DFT results

Within r2SCAN-D4//ωB97X-D3(BJ), gaseous Ru(allyl)(CO)⁺ (singlet, cation of: (allyl)(carbonyl)ruthenium) is found to have a triplet energy relative to the singlet (without ZPE) of 0.41 eV.

Within PBE0-D3(BJ), gaseous W(SiMe3)Cl5 is found to have a d(W-Si), centre to ligand of 2.616 Å, a r_min(W–Cl), centre to ligand of 2.256 Å, a d_max(W-Cl), center to ligand of 2.445 Å, an IAO atomic charge at the W centre of 1.11 e and a q_Bader(W), central atom of 1.89 e.

Within scalar-relativistic LDA, the niobium–platinum neutral-atom pair in isolation (lowest-energy state found, classical scattering from the repulsive branch, as a function of c.m. collision energy) (remark: not checked against measurements) is found to have a σ_m at 100 eV of 4.87 Å², a σ_m at 300 eV of 3.31 Å², a σ_m at 1000 eV of 1.97 Å² and a σ_m at 3000 eV of 1.10 Å².

Within rev-vdW-DF2, the band of the O-H stretch of weakly hydrogen-bonded OH bonded to Si (2 modes per cell) at the reacting site before the step O-H* + SiMe2(NMe2)2 → O-SiMe2(NMe2)* + HNMe2 on α-cristobalite SiO2(101) with 4.9 single silanols per nm² (1.6 nm² cell) is found to have a d_avg of the bonds involved in the stretching mode of 0.981 Å.

Within DD-PBE0 on HSE06 geometries, the Cᵢ-Oᵢ associate in Si (charge +1, spin 1/2, about Cs symmetry, nucleus: Si with 4 Si at 2.32 to 2.36 Å, 3.38 Å from the atom with the most spin, mean of 2 alike) (remark: sensitive to the k-mesh; rough, as it's sensitive to the k-mesh; the isotropic part lacks core polarization) is found to have a ²⁹Si Fermi contact term of -41.8 MHz and a silicon-29 dipolar hyperfine coupling constant (A∥ − A_iso)/2 of -5.04 MHz.

Within RPBE, a single Ru adatom on the Co(0001) surface whose outermost layer is one-quarter Ta (remark: not checked against measurements; the added element's arrangement is assumed) is found to have an adatom migration barrier for hopping in the most favorable direction of 0.485 eV and a barrier for replacement of a surface-layer atom by the adatom (exchange process) of 0.995 eV.

polar Pca2₁ Hf₀.₅Zr₀.₅O₂ containing Gd on 6.25% of cation sites together with compensating O-site vacancies on 1.56% of O sites ((001) film with ε_xx = ε_yy = -3% in the film plane, one Hf₁₅Zr₁₅Gd₂O₆₃ SQS supercell, homogeneous reversal via space group Pbcm, O atoms traversing the cation planes) was studied in r2SCAN (remark: the same calculation in r2SCAN+rVV10 missed its lab check; real films switch at far lower fields), where its theoretical intrinsic coercivity from the steepest slope of the polarization-reversal path, forward equals 18.1 MV/cm and its E_c (intrinsic, max. path slope, backward) equals 16.3 MV/cm.

The reaction H(g) → H(surface) on initially bare NiAl(110), after adsorbing 17.3 H per nm² (0.92 nm² cell) was studied in rev-vdW-DF2//r2SCAN+rVV10 (remark: r2SCAN+rVV10 missed its lab check), where its ΔE_r averaged over coverage from 0 to this value equals -2.55 eV.